First-principles data

ordered BeGe0.5Si0.5Bi2 (I-4) / PET-OMat-S (machine-learned potential) / C44: 33.66 GPa / Poisson's ratio from the Hill-averaged bulk and shear moduli: 0.257 / polycrystalline longitudinal sound velocity: 3.409 km/s / transverse acoustic velocity v_T in polycrystalline form: 1.950 km/s / Debye temperature from elastic constants: 210.9 K
As2SO2 (C2) / HSE06+D3 / average volume per atom: 20.3 Å^3/atom
wurtzite-derived β-GaCuO2, -0.8% strain applied along the [001] axis / r²SCAN / longest O bond length in the first coordination shell: 2.221 Å / avg. transverse strain ε_T: 0.362 %
Ta5TiNb2 (Imm2) / r²SCAN / near-Fermi-level density of states (DOS, window half-width ≈ 0.2 eV): 1.321 states/eV per atom
CdInCsCl6 (P312) / GGA-PBEsol / effective mass of electrons: 0.64 mₑ
MoHfTi2C4 (C2/m), (001) biaxial strain, ε_∥ = +1.5%, ε_⊥ = 0 / HSE / calculated energy band gap: 0.00 eV
CdCaPH (P63mc), +1% biaxial strain parallel to (0001) / DD-RSH-CAM / calculated E_g (direct): 2.198 eV
Mg4RbAs3 (P4/mmm) / LMBJ / calculated E_g (direct): 1.998 eV